Calculated properties

## Ag (Fm-3m), Ca migration by the vacancy mechanism, on Ag's site, paired with a vacancy of Ag
RPBE on r²SCAN geometries results
remark: the same calculation in r2SCAN missed its lab check on differences between solutes
activation energy of diffusion with equilibrium vacancies: 0.96 eV
activation energy of diffusion at a fixed vacancy concentration: 0.33 eV

## rhodium monosilicide (Pnma, No. 62), Pd diffusion via vacancies, Si sublattice, paired with V_Si, lattice parameters b < a < c, rich limits at the elemental references or the onset of spontaneous vacancy formation, other compounds not considered
RPBE on r²SCAN geometries results
remark: the same calculation in r2SCAN missed its lab check; diffusion in real samples may be far faster
activation energy of diffusion with equilibrium vacancies (Rh-rich): 1.41 eV
activation energy of diffusion with equilibrium vacancies (Si-rich): 2.99 eV

## Os (P63/mmc), Be migration by the vacancy mechanism, on Os's site, paired with a vacancy of Os
PBEsol on r²SCAN geometries results
remark: the same calculation in r2SCAN missed its lab check on differences between solutes
activation energy of diffusion with equilibrium vacancies: 5.68 eV
activation energy of diffusion at a fixed vacancy concentration: 2.20 eV

## Ta2AlC (P63/mmc, No. 194), Ni diffusion via vacancies, on the Al sublattice, in a pair with one Al vacancy
PBEsol on r²SCAN geometries results
remark: the same calculation in r2SCAN missed its lab check; a lower path may be missing; diffusion in real samples may be far faster
activation energy of diffusion with equilibrium vacancies (against bulk Al): 3.82 eV